DFT results

HISS+SOC run on RhBaO6I [P312] finished: calculated minimum direct band gap = 4.452 eV
PBEsol run on Ti2LaKO6 [Imm2] finished: calculated minimum direct band gap = 2.032 eV
HSE06 run on In2ScN3 [Cmc21], in the ScGa2N3 lattice finished: calculated minimum direct band gap = 2.601 eV
HSE06 run on TiSi3O8 [Cmmm] finished: calculated minimum direct band gap = 3.589 eV
DD-PBE0 run on Ga2ZnSeSTe2 [P1], -1% isotropic strain within the (100) plane finished: calculated minimum direct band gap = 2.047 eV
B1WC run on cubic CaSiO3 perovskite [Pm-3m], +4.5% biaxial strain in the (110) plane, other dimensions held finished: calculated minimum direct band gap = 5.196 eV, E_strain = 62.11 meV/atom, average in-plane stress (tensile positive) = 22.59 GPa
HSE06+D3(BJ) run on K2ThBr6 [P-31m], -1% uniaxial strain along [11-20] finished: calculated minimum direct band gap = 5.614 eV, E_strain = 0.134 meV/atom, σ_uniaxial (tensile > 0) = -0.117 GPa
HISS run on Tl2H2I3Br [Fmm2], -0.5% biaxial strain in the (001) plane finished: calculated minimum direct band gap = 2.910 eV, E_strain = 0.132 meV/atom, average in-plane stress (tensile positive) = -0.129 GPa
PBEsol run on TiCdTeO6 [P312] finished: calculated minimum direct band gap = 2.350 eV
DD-r²SCANH run on BiLaO2Se [P21/m], -1.5% [001] uniaxial strain finished: calculated minimum direct band gap = 3.807 eV
HSE06 run on IrPTe [Pca21], in the IrAsTe lattice finished: calculated minimum direct band gap = 2.063 eV
LDA run on CuC2N3 [Cmcm], -2% isotropic strain within the (001) plane finished: calculated minimum direct band gap = 2.441 eV